HSE06 run on amorphous InGaZnO₄ generated with a cooling rate of 3 K/ps, O vacancy (charge +1; the missing O was bonded to 2 Ga and 1 Zn; nearest metals Ga at 1.8 Å, Zn at 2.0 Å, Ga at 2.6 Å, Ga at 3.0 Å and Zn at 3.5 Å) (remark: not checked against measurements; a learned potential made the glass) finished: E(q) − [E(q+1) + E(q−1)]/2 (positive means charge state q is never stable) = 1.63 eV
rev-vdW-DF2//r2SCAN+rVV10 run on AlMe2(OiPr) adsorbed on α-cristobalite SiO2(101) with 2.4 OSiMe3 and 2.4 OH per nm², coverage 0.61 per nm², intact (remark: not checked against measurements; distant slab atoms move, so it may depend on the cell's size; one of several forms of this termination; counts from the monomer, though the vapour can be largely dimers) finished: adsorption energy, negative when adsorption is favourable = -0.86 eV